According to DFT-PBEsol, the (110) surface plane of cubic tantalum carbide (d_slab = 14.3 Å) has a work function Φ of 4.16 eV. Experimentally, TaC (Fm-3m) has a work function of 3.8 eV.
According to DFT-PBEsol, the (0001) surface plane of VAlO3 (space group R-3) (d_slab = 18.2 Å) has a work function Φ of 3.45 eV.
At the rev-vdW-DF2 level, the (10-10) surface plane of VTaC2 (space group R-3m) (d_slab = 5.2 Å) shows a work function Φ of 4.55 eV.
According to r2SCAN+rVV10, the (101) surface plane of Cd (cadmium) (space group I4/mmm) (d_slab = 13.9 Å) has a work function Φ of 4.32 eV. Experiment gives Cd (P63/mmc) a work function of 4 eV (photoelectric).
According to optB86b-vdW, substitutional Br on the S site (BrS) in a sheet of WS2 (tungsten disulfide) (1 in every 24 substituted) (remark: doubtful) has a work function Φ of 4.17 eV.
At the DFT-PBEsol level, the (010) surface plane of TiW5 (space group Cmmm) (d_slab = 6.7 Å) shows a work function Φ of 5.04 eV.
According to DFT-r2SCAN, the (0001) surface plane of C40 chromium disilicide (d_slab = 10.5 Å) has a work function Φ of 4.19 eV. Measurements on CrSi2 (P6222) find a work function of 3.7 eV.
According to DFT-PBEsol, the (110) surface plane of TaAs (tantalum arsenide) (space group I4_1md) (d_slab = 4.9 Å) has a work function Φ of 4.70 eV.
According to revPBE, the (100) surface of IrNiGe2 (space group Pmn21) (3.6 Å film) has a work function Φ of 4.47 eV.
According to DFT (LDA), the (001) surface plane of rutile vanadium dioxide (space group P4_2/mnm) (d_slab = 7.1 Å) has a work function Φ of 5.13 eV. As measured, VO2 (P21/c) has a work function of 4.81 eV.
At the DFT-PBE level, the (0001) surface of HfSn2 (space group P6222) (7.6 Å film) shows a work function Φ of 4.12 eV.
At the r2SCAN+rVV10 level, a two-dimensional (2D) nanosheet of HfTaTe4 (space group P2/m) (2 ML) shows a work function Φ of 4.59 eV.